- surface reaction Ru(acac)2(CO)2* -> Ru(acac)(CO)2* + acac* on the (10-15) surface of Ru precovered with 10.6 B per nm², 1.69 nm² cell, acac: acetylacetonate: harmonic transition-state theory on optB88-vdW//rev-vdW-DF2 (remark: the same calculation in rev-vdW-DF2 missed its lab check on clean surfaces' barriers; the surface itself rearranges; the barrier may be too high, as the path starts above the reactants' lowest state; the search may have missed a lower arrangement of the layer; DFT didn't follow the whole path; may be too fast, as any rise to the separated fragments isn't counted) log10(k1/s⁻¹), forward step, T = 200 °C 4.8, log10(k1/s⁻¹), forward step, T = 300 °C 6.1, log10(k1/s⁻¹), forward step, T = 400 °C 7.0
- Al(CH3)3Cl* + Rh(PF3)2* → Rh(CH3)(PF3)2* + Al(CH3)2Cl* on Rh(100): harmonic transition-state theory on r²SCAN+rVV10//rev-vdW-DF2 (remark: the same calculation in rev-vdW-DF2 missed its lab check on barriers; a ligand is bound by another atom than usual; only an estimate, as no saddle converged) log10 of the forward rate constant in s⁻¹ at 200 °C, per site at unit coverages 7.4, log10 of the forward rate constant in s⁻¹ at 300 °C, per site at unit coverages 8.3, log10 of the forward rate constant in s⁻¹ at 400 °C, per site at unit coverages 9.0
- reaction Ni(CH2CHCH2)(Cp)* → Ni(CH2CHCH2)* + (Cp)* on Ni/Si-terminated NiSi(111) precovered with 7.8 Ni per nm², cell cross-section 1.16 nm^2: harmonic transition-state theory on RPBE//rev-vdW-DF2 (remark: an adsorbed state may be short-lived; only an estimate, as no saddle converged; may be too fast, as any rise to the separated fragments isn't counted) log10(k1/s⁻¹), forward step, T = 200 °C 12.7, log10(k1/s⁻¹), forward step, T = 300 °C 12.8, log10(k1/s⁻¹), forward step, T = 400 °C 12.8
- the reaction MoCp(CO)2* → Mo(CO)2* + (Cp)* on Mo(110) precovered with 11.4 O per nm², 1.75 nm² cell: harmonic transition-state theory on RPBE//rev-vdW-DF2 (remark: the layer has a lower arrangement that the search missed; the barrier may be far too high, as the path may not begin at the reactant's lowest pose; the surface itself rearranges; the layer rearranges into a higher form than its reference, and a lower one may exist; the saddle is mainly another motion than the bond's breaking) log10(k1/s⁻¹), forward step, T = 200 °C -17.8, log10(k1/s⁻¹), forward step, T = 300 °C -12.2, log10(k1/s⁻¹), forward step, T = 400 °C -8.2
- N(CH3)2 transfer from adsorbed Al(N(CH3)2)Cl to the Al/Ru-terminated RuAl(110) surface leaving adsorbed AlCl: harmonic transition-state theory on rev-vdW-DF2 (remark: this method missed its lab check on barriers) log10(k1/s⁻¹), forward step, T = 200 °C 7.6, log10(k1/s⁻¹), forward step, T = 300 °C 8.4, log10(k1/s⁻¹), forward step, T = 400 °C 9.0, log10 of the reverse rate coefficient in s⁻¹ per surface site at 300 °C, for unit coverages of the reacting species 10.5
- dissociation of adsorbed (CH3)3CNH2 into adsorbed CH3C(CH2)(CH3)NH2 and H on Ir(111) with 1.9 preadsorbed Cp ligands per nm², cell cross-section 1.61 nm^2: harmonic transition-state theory on optB88-vdW//rev-vdW-DF2 (remark: the same calculation in rev-vdW-DF2 missed its lab check on clean surfaces' barriers; the layer has a lower arrangement that the search missed; may be too fast, as any rise to the separated fragments isn't counted) log10(k1/s⁻¹), forward step, T = 200 °C 2.8, log10(k1/s⁻¹), forward step, T = 300 °C 4.5, log10(k1/s⁻¹), forward step, T = 400 °C 5.6
- reaction Mo((CH3)3CN)2(N(CH3)2)2* → Mo(CH3C(CH2)(CH3)N)((CH3)3CN)(N(CH3)2)2* + H* on Si-terminated Mo5Si3(110): harmonic transition-state theory on r²SCAN+rVV10//rev-vdW-DF2 (remark: the same calculation in rev-vdW-DF2 missed its lab check on barriers; the barrier may be too low, as DFT didn't follow the whole path) log10(k1/s⁻¹), forward step, T = 200 °C 1.6, log10(k1/s⁻¹), forward step, T = 300 °C 3.5, log10(k1/s⁻¹), forward step, T = 400 °C 4.8, log10 of the reverse rate coefficient in s⁻¹ per surface site at 300 °C, for unit coverages of the reacting species 1.0, log10 of the reaction probability per incident gas molecule at 300 °C 0.0
- scission of surface-bound CoH(PF3)3 into surface-bound CoH(PF3)2 and PF3 on the Co/Si termination of CoSi2(110): harmonic transition-state theory on optB88-vdW//rev-vdW-DF2 (remark: the same calculation in rev-vdW-DF2 missed its lab check on barriers) log10(k1/s⁻¹), forward step, T = 200 °C 6.0, log10(k1/s⁻¹), forward step, T = 300 °C 7.3, log10(k1/s⁻¹), forward step, T = 400 °C 8.3, log10 of the reverse rate coefficient in s⁻¹ per surface site at 300 °C, for unit coverages of the reacting species 1.6
- HCN* → CN* + H* on the Al-terminated NiAl(100) surface: harmonic transition-state theory on optB88-vdW//rev-vdW-DF2 (remark: the same calculation in rev-vdW-DF2 missed its lab check on barriers) log10(k1/s⁻¹), forward step, T = 200 °C 1.7, log10(k1/s⁻¹), forward step, T = 300 °C 3.8, log10(k1/s⁻¹), forward step, T = 400 °C 5.4, log10 of the reverse rate coefficient in s⁻¹ per surface site at 300 °C, for unit coverages of the reacting species 4.2, log10 of the reaction probability per incident gas molecule at 300 °C 0.0
- reaction Me-amd* → CH3NC(CH2)NCH3* + H* on Al/Cu-terminated θ-CuAl2(101), Me-amd: N,N'-dimethylacetamidinate: harmonic transition-state theory on rev-vdW-DF2 (remark: this method missed its lab check on barriers) log10(k1/s⁻¹), forward step, T = 200 °C 0.3, log10(k1/s⁻¹), forward step, T = 300 °C 2.4, log10(k1/s⁻¹), forward step, T = 400 °C 3.9, log10 of the reverse rate coefficient in s⁻¹ per surface site at 300 °C, for unit coverages of the reacting species 6.4
- the reaction Al(N(CH3)2)2* → Al(N(CH3)2)* + N(CH3)2* on Al-terminated D023-ZrAl3(110): harmonic transition-state theory on rev-vdW-DF2 (remark: this method missed its lab check on barriers) log10(k1/s⁻¹), forward step, T = 200 °C 4.6, log10(k1/s⁻¹), forward step, T = 300 °C 6.2, log10(k1/s⁻¹), forward step, T = 400 °C 7.3, log10 of the reverse rate coefficient in s⁻¹ per surface site at 300 °C, for unit coverages of the reacting species 6.6
- bond scission in Mo(CO)6* to give Mo(CO)5* and CO* on a β-Mo2N(001) slab terminated by Mo and N atoms: harmonic transition-state theory on RPBE//rev-vdW-DF2 (remark: only an estimate, as no saddle converged) log10(k1/s⁻¹), forward step, T = 200 °C 10.1, log10(k1/s⁻¹), forward step, T = 300 °C 10.6, log10(k1/s⁻¹), forward step, T = 400 °C 10.9, log10 of the reverse rate coefficient in s⁻¹ per surface site at 300 °C, for unit coverages of the reacting species -1.4, log10 of the reaction probability per incident gas molecule at 300 °C -0.9